First-principles data

r2SCAN gives an N vacancy in the near-interface region of SiO2 on polar-face Al0.25Ga0.75N (5.9 Å into the Al0.25Ga0.75N from interface 2 (N-face (000-1) Al0.25Ga0.75N against SiO2), site bonded to 2 Al + 2 Ga) (remark: one site in one model; shallow levels aren't counted) a stable charge with the Fermi level at the VBM of Al0.25Ga0.75N of 3 e and a stable charge with the Fermi level at the CBM of Al0.25Ga0.75N of 0.00 e.